Relaxed structures from a DFT study of these cases:
- interstitial F in CuAl (C2/m)
- off-center F on Al's site in CuAl (C2/m)
- interstitial F next to a vacancy of Cu in CuAl (C2/m)
- F at a vacancy of Cu near Cu on Al's site in CuAl (C2/m)

They can include metastable forms and reference structures, such as a clean host or a free molecule. Learned potentials proposed many of the starting structures, and made any amorphous part.

A periodic cell (Al120Cu119F), relaxed in r2SCAN:
240
Lattice="-8.0556 -12.1939 -5.623 -8.0556 12.1939 -5.623 15.8991 0 -5.6252" pbc="T T T"
Cu -2.413 -0.002 -15.595
Al -0.16 -0.002 -14.276
Al -2.178 -2.034 -14.064
Al -2.176 2.031 -14.062
Al 1.794 -2.038 -13.846
Al -4.191 -0.001 -13.846
Al 1.797 2.03 -13.843
Cu 5.708 -8.128 -12.593
Cu -0.293 -6.091 -12.593
Cu 5.698 -4.062 -12.602
Cu -0.297 -2.031 -12.598
Cu -6.279 -0.002 -12.59
Cu 5.685 -0.009 -12.609
Cu -0.295 2.027 -12.596
Cu 5.703 4.054 -12.6
Cu -0.291 6.079 -12.602
Cu 5.711 8.119 -12.589
Cu 4.064 -6.089 -12.526
Cu -1.942 -4.058 -12.523
Cu -7.927 -2.032 -12.531
Cu 4.042 -2.034 -12.535
Cu -1.944 -0.002 -12.532
Cu -7.931 2.033 -12.539
Cu 4.051 2.027 -12.531
Cu -1.936 4.059 -12.525
Cu 4.064 6.082 -12.523
Al 6.381 -10.17 -11.282
Al 3.312 -8.132 -11.251
Al 6.406 -6.092 -11.27
Al 0.395 -4.058 -11.267
Al -5.59 -2.03 -11.262
Al 6.398 -2.031 -11.27
Al -11.572 -0.002 -11.277
Al 0.397 -0.001 -11.268
Cu -10.122 2.03 -11.251
Al -5.587 2.032 -11.274
Al 6.415 2.019 -11.285
Al 0.407 4.059 -11.272
Al 6.401 6.086 -11.263
Al 0.406 8.126 -11.293
Al 3.307 8.133 -11.257
Al 6.385 10.162 -11.278
Al 0.414 -8.093 -11.22
Al -2.692 -6.082 -11.205
Cu 1.857 -6.086 -11.246
Cu -4.139 -4.057 -11.238
Al 3.301 -4.063 -11.229
Cu -10.122 -2.032 -11.248
Al -2.684 -2.027 -11.217
Cu 1.846 -2.03 -11.248
Al -8.668 0 -11.226
Cu -4.135 0 -11.244
Al 3.302 0.001 -11.224
Al -2.683 2.029 -11.219
Cu 1.857 2.028 -11.246
Cu -4.131 4.064 -11.244
Al 3.308 4.058 -11.219
Al -2.682 6.093 -11.215
Cu 1.857 6.096 -11.249
Cu 7.845 8.121 -11.245
Cu 5.645 -8.131 -9.972
Cu -6.331 -4.06 -9.962
Cu 5.64 -4.07 -9.982
Cu -12.328 -2.036 -9.974
Cu -0.349 -2.027 -9.955
Cu 5.648 -0.004 -9.976
Cu -12.324 2.025 -9.971
Cu -0.341 2.034 -9.96
Cu -6.326 4.067 -9.969
Cu 5.652 4.054 -9.968
Cu -0.338 6.095 -9.965
Cu 5.645 8.128 -9.969
Cu 4.001 -10.16 -9.904
Cu -1.982 -8.131 -9.905
Cu -0.349 -6.077 -9.95
Cu 3.997 -6.102 -9.9
Cu -2.001 -4.051 -9.877
Cu -7.978 -2.034 -9.897
Cu 3.989 -2.034 -9.91
Cu -13.972 -0.004 -9.897
Cu -6.321 -0.001 -9.94
Cu -1.989 0.002 -9.891
Cu -7.976 2.032 -9.9
Cu 4.019 2.029 -9.89
Cu -1.988 4.061 -9.891
Cu 4.003 6.097 -9.903
Cu -1.983 8.132 -9.9
Cu 3.999 10.162 -9.913
Al 7.908 -0.376 -8.893
Al -4.074 -8.125 -8.652
Al 7.896 -8.134 -8.654
Al -10.058 -6.076 -8.653
Al 1.908 -6.104 -8.652
Al 7.866 -4.126 -8.683
Al -10.074 -2.04 -8.656
Al -10.075 2.033 -8.66
Al 1.916 2.03 -8.656
Al 1.918 6.092 -8.651
Al -4.074 8.128 -8.653
Al 1.914 10.164 -8.651
Al 1.92 -10.155 -8.635
Al -4.092 -4.048 -8.629
Al 1.912 -2.024 -8.649
Al -4.074 -0.003 -8.645
F 9.387 0.614 -8.595
Al -4.076 4.067 -8.648
Al 7.867 4.088 -8.643
Al -10.052 6.068 -8.646
Al 7.896 8.127 -8.649
Al 5.958 2.019 -8.46
Al -0.118 -8.113 -8.411
Al -6.091 -6.09 -8.433
Al 5.873 -6.11 -8.433
Al -12.086 -4.064 -8.436
Al -0.107 -4.054 -8.43
Al 5.81 -2.078 -8.402
Al -6.114 -2.04 -8.407
Al -12.087 -0.005 -8.441
Al -0.105 0.001 -8.432
Al -6.081 2.045 -8.447
Al -12.084 4.053 -8.433
Al -0.106 4.065 -8.434
Al -6.095 6.098 -8.433
Al 5.868 6.104 -8.426
Al -0.098 8.131 -8.444
Al -0.105 12.187 -8.434
Al -2.137 -10.165 -8.214
Al -8.103 -8.123 -8.223
Al 3.868 -8.133 -8.221
Al -2.126 -6.079 -8.211
Al 9.868 -6.107 -8.211
Al -8.108 -4.062 -8.213
Al 3.857 -4.082 -8.227
Al 9.892 -2.316 -8.157
Al -2.135 -2.027 -8.197
Al -8.135 0.003 -8.25
Al 3.882 0.015 -8.219
Al -2.127 2.029 -8.213
Al -8.099 4.047 -8.214
Al 3.872 4.05 -8.219
Al -2.119 6.103 -8.222
Al 9.862 6.08 -8.215
Al -8.105 8.124 -8.221
Al 3.863 8.135 -8.224
Al -2.119 10.161 -8.223
Al 9.855 2.313 -8.065
Cu -4.218 -10.162 -6.973
Cu 1.78 -8.126 -6.97
Cu -4.212 -6.101 -6.973
Cu 1.777 -4.062 -6.971
Cu 7.775 -2.04 -7.009
Cu 1.783 0 -6.976
Cu 6.195 0.008 -6.979
Cu 13.74 -0.002 -6.996
Cu 12.09 2.017 -6.961
Cu 1.779 4.067 -6.978
Cu -4.209 6.1 -6.978
Cu 1.777 8.134 -6.976
Cu -4.21 10.162 -6.98
Cu -5.859 -8.131 -6.908
Cu 0.133 -6.091 -6.903
Cu 6.12 -4.077 -6.9
Cu -5.866 -4.049 -6.881
Cu -4.24 -2.008 -6.921
Cu 0.131 -2.028 -6.903
Cu 12.099 -2.018 -6.947
Cu -5.877 -0.004 -6.944
Cu -4.221 2.019 -6.946
Cu 0.136 2.033 -6.911
Cu -5.856 4.07 -6.91
Cu 6.082 4.104 -6.895
Cu 0.133 6.102 -6.913
Cu -5.858 8.13 -6.907
Cu 7.683 2.138 -6.822
Al -3.513 -8.137 -5.651
Al -3.511 -4.068 -5.65
Cu -8.055 -0.004 -5.708
Al 2.477 2.032 -5.654
Al -3.502 4.071 -5.661
Al 2.464 6.103 -5.65
Al -3.515 8.133 -5.654
Al -6.608 -10.167 -5.603
Cu -8.057 -8.137 -5.623
Al -0.611 -8.13 -5.595
Al -6.612 -6.105 -5.608
Cu -2.062 -6.1 -5.62
Al 2.477 -6.094 -5.648
Al -0.615 -4.062 -5.598
Cu 3.928 -4.06 -5.625
Cu -8.043 -4.044 -5.628
Cu -2.07 -2.025 -5.614
Al 2.48 -2.028 -5.65
Al 5.393 -2.022 -5.606
Cu 9.907 -2.023 -5.621
Al -3.573 0.011 -5.591
Al -0.626 0.003 -5.6
Cu 3.94 0 -5.642
Al 8.434 0.013 -5.64
Al 11.361 0.008 -5.622
Al -6.548 1.994 -5.624
Cu -2.054 2.038 -5.63
Al 5.364 2.03 -5.613
Cu 9.901 2.038 -5.585
Cu -8.046 4.056 -5.63
Al -0.601 4.07 -5.602
Cu 3.914 4.071 -5.616
Al -6.601 6.087 -5.594
Cu -2.06 6.102 -5.628
Al -0.612 8.132 -5.602
Al -6.607 10.157 -5.599
Al -6.553 -1.94 -5.436
Cu -4.26 -6.123 -4.352
Cu -4.266 6.104 -4.355
Cu -5.912 -8.139 -4.274
Cu 0.085 -6.097 -4.276
Cu -5.897 -4.108 -4.279
Cu 1.733 -4.063 -4.343
Cu -4.247 -2.051 -4.283
Cu 0.089 -2.032 -4.28
Cu 7.719 -2.034 -4.349
Cu 1.728 0 -4.345
Cu 6.069 0.007 -4.28
Cu 0.093 2.035 -4.283
Cu 7.719 2.044 -4.278
Cu -4.222 2.075 -4.302
Cu -5.917 4.03 -4.263
Cu 1.732 4.069 -4.341
Cu 0.085 6.104 -4.274
Cu -5.913 8.123 -4.272
Al -1.986 -2.046 -3.021
Al 3.976 -0.004 -3.037
Al -1.987 2.045 -3.032
Al -4.049 -0.01 -2.902
Al -3.962 4.108 -2.851
Al -3.967 -4.121 -2.841
Al 1.962 -2.032 -2.813
Al 1.966 2.031 -2.818
Al -0.06 0.005 -2.602
Cu 2.198 -0.002 -1.283
Cu -0.006 -0.005 -0.008

A periodic cell (Al120Cu119F), relaxed in r2SCAN:
240
Lattice="-8.0556 -12.1939 -5.623 -8.0556 12.1939 -5.623 15.8991 0 -5.6252" pbc="T T T"
Cu -2.442 -0.014 -15.639
Al -0.172 -0.003 -14.288
Al 3.81 -4.063 -14.056
Al -2.179 -2.029 -14.07
Al 3.81 0.003 -14.057
Al -2.172 2.019 -14.066
Al 3.814 4.071 -14.056
Al -8.175 -0.009 -14.041
Al 1.791 -2.032 -13.844
Al -4.177 0.003 -13.817
Al 1.796 2.032 -13.844
Cu 5.702 -8.122 -12.596
Cu 5.695 -4.064 -12.596
Cu -0.299 -2.034 -12.601
Cu -6.286 0.004 -12.581
Cu 5.691 0.004 -12.596
Cu -0.292 2.03 -12.602
Cu 5.695 4.067 -12.597
Cu -0.289 6.091 -12.599
Cu 5.699 8.118 -12.614
Cu 4.052 -6.099 -12.532
Cu -1.934 -4.065 -12.526
Cu -7.947 -2.035 -12.495
Cu 4.048 -2.031 -12.529
Cu -1.93 -0.002 -12.517
Cu -7.927 2.031 -12.532
Cu 4.049 2.038 -12.53
Cu -1.936 4.062 -12.531
Cu 4.049 6.115 -12.533
Al 6.414 -10.149 -11.268
Al 0.414 -8.145 -11.279
Cu 1.857 -6.106 -11.252
Al 6.397 -6.094 -11.265
Al 0.407 -4.069 -11.28
Al -5.585 -2.033 -11.257
Al 6.392 -2.029 -11.272
Al -11.579 0.003 -11.268
Al 0.408 0 -11.275
Al -5.585 2.034 -11.272
Al 6.39 2.036 -11.273
Al 0.407 4.064 -11.272
Al 6.391 6.102 -11.277
Al 0.368 8.109 -11.275
Al 3.339 8.212 -11.311
Al 6.292 10.176 -11.347
Al 3.308 -8.146 -11.229
Al -2.679 -6.098 -11.229
Cu -4.131 -4.067 -11.241
Al 3.306 -4.067 -11.221
Cu -10.135 -2.033 -11.23
Al -2.681 -2.034 -11.218
Cu 1.856 -2.033 -11.25
Al -8.681 0.004 -11.205
Cu -4.133 0.001 -11.236
Al 3.31 0.002 -11.217
Cu -10.126 2.037 -11.247
Al -2.683 2.031 -11.228
Cu 1.857 2.035 -11.247
Cu -4.133 4.065 -11.248
Al 3.31 4.075 -11.219
Al -2.682 6.095 -11.218
Cu 1.858 6.108 -11.244
Cu 7.832 8.144 -11.249
Cu 5.649 -8.13 -9.964
Cu -0.338 -6.102 -9.972
Cu -6.332 -4.069 -9.961
Cu 5.645 -4.066 -9.966
Cu -12.328 -2.031 -9.96
Cu -0.336 -2.034 -9.969
Cu -6.333 0.003 -9.953
Cu 5.662 -0.001 -9.957
Cu -12.32 2.035 -9.96
Cu -0.34 2.03 -9.964
Cu -6.332 4.066 -9.969
Cu 5.649 4.07 -9.961
Cu -0.344 6.087 -9.955
Cu 5.624 8.149 -9.996
Cu 4 -10.161 -9.892
Cu -1.983 -8.133 -9.904
Cu 3.999 -6.103 -9.902
Cu -1.98 -4.068 -9.9
Cu -7.983 -2.033 -9.89
Cu 4.006 -2.033 -9.895
Cu -13.971 0.003 -9.893
Cu -1.982 0.001 -9.896
Cu -7.983 2.039 -9.899
Cu 4.007 2.033 -9.898
Cu -1.989 4.061 -9.896
Cu 3.995 6.122 -9.912
Cu -2.007 8.116 -9.881
Cu 3.968 10.156 -9.857
Al 1.909 -10.173 -8.658
Al -4.072 -8.129 -8.654
Al 7.901 -8.131 -8.653
Al 1.913 -6.1 -8.653
Al -4.071 -4.068 -8.655
Al 7.881 -4.1 -8.656
Al 1.915 -2.031 -8.653
Al -4.074 0.004 -8.661
Al 7.933 -0.01 -8.653
Al -10.072 2.036 -8.651
Al 1.915 2.029 -8.65
Al -4.081 4.071 -8.655
Al 7.905 4.063 -8.654
Al -10.063 6.092 -8.651
Al 1.913 6.097 -8.653
Al 7.886 8.13 -8.664
Al -10.066 -6.092 -8.65
Al -10.072 -2.033 -8.645
Al -4.094 8.125 -8.646
Al 1.914 10.169 -8.552
Al -0.103 -8.132 -8.441
Al -6.087 -6.1 -8.441
Al 5.874 -6.102 -8.432
Al -0.102 -4.066 -8.438
Al -6.096 -2.037 -8.442
Al 5.895 -2.037 -8.432
Al -0.104 -0.003 -8.434
Al -6.098 2.045 -8.445
Al 5.893 2.029 -8.437
Al -0.107 4.061 -8.433
Al 11.872 4.06 -8.432
Al -6.099 6.099 -8.433
Al 5.878 6.11 -8.446
Al -0.091 8.136 -8.446
Al 9.816 -2.093 -8.278
Al -2.124 -10.16 -8.221
Al -8.095 -8.112 -8.215
Al 3.866 -8.135 -8.221
Al -2.116 -6.1 -8.224
Al 9.86 -6.096 -8.217
Al -8.111 -4.062 -8.215
Al 3.867 -4.066 -8.221
Al -2.118 -2.034 -8.23
Al -8.122 0.003 -8.225
Al 3.872 0 -8.22
Al -2.121 2.033 -8.216
Al 9.866 2.039 -8.237
Al -8.113 4.064 -8.221
Al 3.867 4.069 -8.225
Al -2.128 6.098 -8.216
Al 9.852 6.1 -8.223
Al -8.118 8.133 -8.226
Al 3.864 8.13 -8.214
Al -2.144 10.149 -8.192
F 11.029 -0.961 -7.294
Cu -4.209 -10.157 -6.971
Cu 1.777 -8.131 -6.978
Cu -4.207 -6.098 -6.979
Cu 1.777 -4.066 -6.976
Cu -4.212 -2.042 -6.985
Cu 7.79 -2.036 -6.967
Cu 1.78 0 -6.976
Cu 13.818 0.065 -7.004
Cu -4.215 2.045 -6.986
Cu 7.776 2.017 -6.975
Cu 1.777 4.064 -6.975
Cu -4.219 6.097 -6.97
Cu 7.763 6.091 -6.98
Cu 1.77 8.123 -6.953
Cu -4.228 10.161 -6.965
Cu -5.851 -8.128 -6.91
Cu 0.131 -6.098 -6.91
Cu -5.857 -4.069 -6.915
Cu 6.112 -4.065 -6.903
Cu 0.137 -2.033 -6.908
Cu -5.868 0.008 -6.94
Cu 6.123 -0.005 -6.912
Cu 0.128 2.03 -6.904
Cu 12.124 1.999 -6.903
Cu -5.861 4.07 -6.908
Cu 6.12 4.064 -6.916
Cu 0.129 6.097 -6.91
Cu -5.871 8.132 -6.901
Al -3.509 -4.072 -5.667
Al -3.521 -0.001 -5.726
Al 2.479 2.033 -5.653
Al -3.516 4.068 -5.651
Al -6.596 -10.157 -5.598
Cu -8.047 -8.123 -5.622
Al -3.523 -8.123 -5.641
Al -0.616 -8.128 -5.606
Al -6.595 -6.1 -5.607
Cu -2.064 -6.098 -5.626
Al 2.469 -6.098 -5.649
Cu -8.05 -4.057 -5.621
Al -0.61 -4.063 -5.597
Cu 3.917 -4.067 -5.623
Al -6.597 -2.025 -5.628
Cu -2.055 -2.034 -5.643
Al 2.466 -2.034 -5.643
Al 5.371 -2.036 -5.597
Al 11.356 -0.065 -5.552
Cu -8.057 0.005 -5.638
Al -0.608 -0.006 -5.591
Cu 3.924 -0.003 -5.626
Al 8.439 -0.025 -5.606
Al -6.609 2.04 -5.616
Cu -2.068 2.024 -5.608
Al 5.382 2.028 -5.606
Cu 9.923 1.988 -5.638
Cu -8.058 4.071 -5.626
Al -0.615 4.065 -5.597
Cu 3.929 4.063 -5.629
Al -6.61 6.101 -5.593
Cu -2.068 6.097 -5.624
Al 2.477 6.094 -5.65
Al -3.528 8.129 -5.647
Al -0.624 8.126 -5.59
Al -6.622 10.165 -5.592
Cu 9.813 -2.126 -5.381
Cu -4.25 -2.032 -4.391
Cu -4.26 2.04 -4.356
Cu -5.906 -8.124 -4.271
Cu -4.258 -6.081 -4.329
Cu 0.081 -6.099 -4.279
Cu -5.908 -4.074 -4.279
Cu 1.722 -4.065 -4.342
Cu 0.054 -2.033 -4.255
Cu 7.641 -2.044 -4.299
Cu -5.886 0.007 -4.334
Cu 1.735 0.001 -4.347
Cu 6.059 0.003 -4.266
Cu 0.097 2.039 -4.285
Cu 7.718 2.03 -4.339
Cu -5.906 4.065 -4.276
Cu 1.735 4.069 -4.347
Cu -4.263 6.098 -4.336
Cu 0.08 6.097 -4.272
Cu -5.915 8.132 -4.27
Al 3.975 -0.001 -3.024
Al -1.974 2.09 -3.01
Al -2.056 -2.03 -2.949
Al -3.884 0.017 -2.936
Al -4.01 -4.021 -2.823
Al 1.946 -2.031 -2.808
Al 1.972 2.035 -2.816
Al -0.03 0.009 -2.609
Cu 2.204 0.002 -1.277
Cu 0.004 -0.001 -0.003

A periodic cell (Al119Cu120F), relaxed in r2SCAN:
240
Lattice="-8.0556 -12.1939 -5.623 -8.0556 12.1939 -5.623 15.8991 0 -5.6252" pbc="T T T"
Cu -0.21 0.004 -16.863
Cu -2.41 0.002 -15.582
Al -0.156 0.002 -14.27
Al -2.177 -2.032 -14.061
Al -2.179 2.035 -14.063
Al -4.198 0.001 -13.858
Al 1.799 -2.031 -13.842
Al 1.796 2.038 -13.845
Cu 5.709 -8.121 -12.587
Cu -0.291 -6.081 -12.598
Cu 5.704 -4.055 -12.599
Cu -0.294 -2.029 -12.595
Cu -6.279 0.002 -12.592
Cu 5.684 0.009 -12.612
Cu -0.296 2.032 -12.597
Cu 5.698 4.062 -12.601
Cu -0.293 6.092 -12.59
Cu 5.707 8.129 -12.59
Cu 4.062 -6.08 -12.525
Cu -1.936 -4.059 -12.526
Cu -7.929 -2.033 -12.541
Cu 4.051 -2.028 -12.53
Cu -1.944 0.002 -12.534
Cu -7.925 2.032 -12.533
Cu 4.042 2.035 -12.534
Cu -1.941 4.059 -12.523
Cu 4.061 6.086 -12.528
Al 6.387 -10.16 -11.28
Al 0.409 -8.13 -11.295
Al 3.312 -8.136 -11.257
Al 6.399 -6.087 -11.264
Al 0.407 -4.061 -11.269
Cu -10.121 -2.03 -11.253
Al -5.586 -2.032 -11.276
Al 6.414 -2.019 -11.284
Al -11.57 0.002 -11.278
Al 0.396 0 -11.266
Cu -10.121 2.033 -11.25
Al -5.589 2.03 -11.264
Al 6.396 2.032 -11.271
Al 0.396 4.059 -11.266
Al 6.405 6.093 -11.272
Al 6.385 10.166 -11.282
Al -2.682 -6.093 -11.217
Cu 1.858 -6.098 -11.248
Cu -4.131 -4.064 -11.244
Al 3.309 -4.059 -11.218
Al -2.682 -2.029 -11.221
Cu 1.857 -2.029 -11.245
Al -8.667 0.001 -11.228
Cu -4.134 0 -11.247
Al 3.3 -0.001 -11.224
Al -2.683 2.027 -11.218
Cu 1.847 2.031 -11.246
Cu -4.139 4.057 -11.238
Al 3.302 4.063 -11.228
Al -2.693 6.082 -11.206
Cu 1.859 6.087 -11.246
Al 0.419 8.096 -11.222
Al 3.316 8.134 -11.25
Cu 5.647 -8.128 -9.966
Cu -0.337 -6.097 -9.966
Cu -6.326 -4.067 -9.969
Cu 5.654 -4.054 -9.965
Cu -12.323 -2.026 -9.972
Cu -0.342 -2.034 -9.96
Cu 5.643 0.003 -9.979
Cu -12.326 2.036 -9.975
Cu -0.349 2.028 -9.955
Cu -6.33 4.06 -9.962
Cu 5.643 4.069 -9.979
Cu -0.348 6.079 -9.95
Cu 5.648 8.131 -9.969
Cu 4.001 -10.173 -9.92
Cu -1.983 -8.133 -9.901
Cu 4.005 -6.099 -9.904
Cu -1.989 -4.062 -9.892
Cu -7.975 -2.032 -9.9
Cu 4.017 -2.029 -9.888
Cu -13.969 0.004 -9.895
Cu -6.319 0.002 -9.946
Cu -1.99 -0.002 -9.89
Cu -7.976 2.035 -9.896
Cu 3.988 2.034 -9.909
Cu -2.001 4.053 -9.878
Cu 4 6.104 -9.901
Cu -1.982 8.131 -9.906
Cu 4.003 10.17 -9.91
Al 7.899 0.374 -8.903
Al 1.915 -10.162 -8.658
Al -4.075 -8.128 -8.654
Al 1.919 -6.091 -8.651
Al -10.074 -2.033 -8.66
Al 1.914 -2.03 -8.653
Al -10.073 2.039 -8.656
Al 7.878 4.105 -8.674
Al -10.056 6.082 -8.65
Al 1.908 6.104 -8.651
Al -4.076 8.127 -8.653
Al 7.899 8.132 -8.653
Al 7.898 -8.126 -8.649
Al -10.051 -6.074 -8.644
Al -4.077 -4.066 -8.646
Al 7.88 -4.07 -8.633
F 9.366 -0.612 -8.63
Al -4.069 0.004 -8.633
Al 1.91 2.023 -8.647
Al -4.092 4.045 -8.627
Al 1.922 10.154 -8.642
Al 5.956 -2.018 -8.458
Al -0.102 -12.187 -8.438
Al -0.097 -8.132 -8.445
Al -6.102 -6.102 -8.43
Al 5.874 -6.1 -8.428
Al -12.083 -4.053 -8.433
Al -0.108 -4.064 -8.431
Al -6.076 -2.043 -8.448
Al -12.087 0.005 -8.441
Al -0.107 -0.002 -8.43
Al -6.11 2.037 -8.405
Al 5.811 2.077 -8.401
Al -12.085 4.064 -8.437
Al -0.108 4.053 -8.429
Al -6.098 6.092 -8.43
Al 5.88 6.106 -8.435
Al -0.118 8.114 -8.413
Al -8.133 -0.004 -8.253
Al -2.117 -10.162 -8.226
Al -8.12 -8.145 -8.228
Al 3.864 -8.135 -8.225
Al -2.119 -6.103 -8.222
Al 9.86 -6.077 -8.217
Al -8.099 -4.047 -8.214
Al 3.873 -4.05 -8.217
Al -2.129 -2.026 -8.212
Al 3.881 -0.016 -8.216
Al -2.135 2.026 -8.198
Al 9.924 2.25 -8.166
Al -8.107 4.063 -8.212
Al 3.858 4.082 -8.225
Al -2.126 6.08 -8.211
Al 9.866 6.098 -8.212
Al -8.12 8.146 -8.229
Al 3.869 8.134 -8.223
Al -2.135 10.166 -8.216
Al 9.891 -2.254 -8.075
Cu -4.21 -10.163 -6.982
Cu 1.778 -8.133 -6.977
Cu -4.21 -6.099 -6.978
Cu 1.778 -4.067 -6.976
Cu 1.782 0 -6.975
Cu 6.196 -0.008 -6.977
Cu 7.786 2.037 -7.019
Cu 1.777 4.061 -6.97
Cu -4.213 6.098 -6.972
Cu 1.781 8.126 -6.971
Cu -4.218 10.162 -6.975
Cu -5.858 -8.131 -6.909
Cu 0.133 -6.102 -6.912
Cu -5.857 -4.069 -6.91
Cu 6.083 -4.103 -6.895
Cu -4.221 -2.003 -6.938
Cu 0.135 -2.032 -6.905
Cu 12.111 -2.04 -6.947
Cu -5.872 0.004 -6.934
Cu 13.747 0.001 -6.94
Cu -4.236 1.995 -6.918
Cu 0.13 2.027 -6.898
Cu 12.114 2.037 -6.945
Cu -5.867 4.045 -6.878
Cu 6.122 4.076 -6.9
Cu 0.133 6.09 -6.903
Cu -5.861 8.13 -6.91
Cu 7.693 -2.137 -6.83
Al -3.515 -8.132 -5.655
Al -3.504 -4.071 -5.665
Cu -8.061 0.007 -5.719
Al 11.384 -0.007 -5.724
Al -3.511 4.066 -5.651
Al -3.513 8.136 -5.653
Al -6.606 -10.157 -5.598
Cu -8.053 -8.122 -5.623
Al -0.611 -8.131 -5.603
Al -6.601 -6.087 -5.592
Cu -2.06 -6.102 -5.627
Al 2.463 -6.102 -5.647
Cu -8.047 -4.056 -5.626
Al -0.605 -4.066 -5.599
Cu 3.913 -4.07 -5.615
Al -6.552 -1.995 -5.625
Cu -2.061 -2.035 -5.636
Al 2.473 -2.032 -5.649
Al 5.366 -2.03 -5.616
Cu 9.907 -2.032 -5.594
Al -0.634 -0.002 -5.596
Cu 3.939 -0.001 -5.64
Al 8.443 -0.013 -5.648
Cu -2.072 2.023 -5.622
Al 2.477 2.028 -5.646
Al 5.394 2.021 -5.607
Cu 9.913 2.018 -5.628
Cu -8.043 4.044 -5.626
Al -0.616 4.059 -5.596
Cu 3.927 4.059 -5.625
Al -6.611 6.103 -5.607
Cu -2.062 6.099 -5.62
Al 2.476 6.094 -5.646
Cu -8.055 8.136 -5.626
Al -0.611 8.13 -5.595
Al -6.605 10.166 -5.602
Al -3.605 -0.008 -5.466
Al -6.55 1.936 -5.431
Cu -4.265 -6.104 -4.352
Cu 7.722 2.033 -4.356
Cu -5.912 -8.123 -4.273
Cu 0.084 -6.102 -4.276
Cu 1.727 -4.067 -4.338
Cu -5.919 -4.031 -4.26
Cu -4.243 -2.101 -4.315
Cu 0.07 -2.03 -4.267
Cu 7.722 -2.043 -4.284
Cu 1.721 0 -4.345
Cu 6.071 -0.007 -4.283
Cu 0.072 2.029 -4.268
Cu -4.255 2.077 -4.294
Cu -5.898 4.105 -4.276
Cu 1.73 4.062 -4.341
Cu -4.258 6.124 -4.349
Cu 0.085 6.095 -4.278
Cu -5.91 8.137 -4.275
Al -2.053 -1.942 -3.051
Al 3.975 0.003 -3.039
Al -2.038 1.96 -3.037
Al -3.957 -4.1 -2.851
Cu -3.941 0.016 -2.923
Al 1.959 -2.028 -2.818
Al 1.957 2.03 -2.813
Al -3.965 4.114 -2.841
Al -0.058 -0.003 -2.582
Cu 2.201 0.002 -1.28
